DFT results

SiH₄ on acac-precovered Mo(110) (1.7 acac/nm²), 1.75 nm² cell, acac: acetylacetonate
functional: optB88-vdW//rev-vdW-DF2
remark: the same calculation in rev-vdW-DF2 missed its lab check on clean surfaces; the layer rearranges into a higher form than its reference, and a lower one may exist; an adsorbed state may be short-lived; it may split as it lands; the search may have missed a lower arrangement of the layer; the clean surface's cell may differ in width
change in adsorption energy from the clean surface (positive if weaker): 0.26 eV

Bi_1 on Al(111)
functional: transition-state theory on r2SCAN+rVV10
remark: this method missed its lab check on barriers
rate per path of hopping in the easiest direction (25 °C): 1.6e+09 s⁻¹
rate per path of hopping in the easiest direction (100 °C): 6.1e+09 s⁻¹
rate per path of hopping in the easiest direction (250 °C): 2.9e+10 s⁻¹
rate per path of hopping in the easiest direction (400 °C): 6.9e+10 s⁻¹

amorphous Ga-Zn oxide (Ga:Zn = 5:1), O atom (neighbours Ga at 1.83 Å (which has 4 O), Ga at 1.87 Å (5 O), Zn at 2.07 Å (5 O)), defect-free, quenched sample 2, 1 eV broadening, energy scale calibrated to ZnO's measured peak
functional: LAK with a full core hole on r2SCAN geometries
remark: not checked against measurements; a learned potential made the glass
peak cross-section of the O K-edge absorption (1st of 2 peaks): 1.07 Mb
peak cross-section of the O K-edge absorption (2nd of 2 peaks): 1.26 Mb

CuAu-type InGaAs₂, Si-on-Ga substitution, In and Ga in alternate (001) planes (the real alloy is mostly random), charge +1, D2d symmetry, local vibrational mode: the highest of 2, 2-fold degenerate
functional: RPBE at r2SCAN's lattice
harmonic wavenumber (64-site cell, one k-point): 360 cm-1

Si (elemental silicon), defect pair of a substitutional In impurity and a substitutional Al impurity, net magnetization 0 μB (q = 0), 1 μB (q = -1)
functional: HSE06 hybrid DFT
remark: such values missed their lab check
relaxation energy (charge 0, from the geometry of charge -1): 0.19 eV
Huang Rhys factor (charge 0, from the geometry of charge -1): 10
effective phonon energy (charge 0, along the 0/-1 configuration coordinate): 20 meV
relaxation energy (charge -1, from the geometry of charge 0): 0.25 eV
Huang Rhys factor (charge -1, from the geometry of charge 0): 9.8
effective phonon energy (charge -1, along the 0/-1 configuration coordinate): 26 meV

diamond (carbon), Mg–vacancy pair, net magnetization 2 μB (q = -2), 1 μB (q = -3)
functional: HISS
remark: an unsure charge correction; from an extrapolated curve; such barriers missed their lab check, and real ones can be far lower
classical capture barrier from the configuration-coordinate curves (electron capture at charge -2): 2.15 eV

P_Si at the coincidence interface of tetragonal MoSi₂(110) with 3C-SiC(111) terminated by Si, on the most loosely packed Si site, 0.71 nm²/solute, 4:9 matched surface cells, rotated 0.1°, SiC strained by -2%/-2.3%
functional: r2SCAN meta-GGA
remark: not checked against measurements; an idealized interface, with no sites tried inside the SiC
segregation energy from a substitutional site in bulk MoSi2 (negative if bound): -0.25 eV

interstitial Y in phosphosilicate glass, one P to every eight Si, Fermi level in the centre of the gap
functional: r2SCAN+rVV10 on r2SCAN geometries
remark: not checked against measurements; the glass is a bond-switching model
most stable charge state: 1 e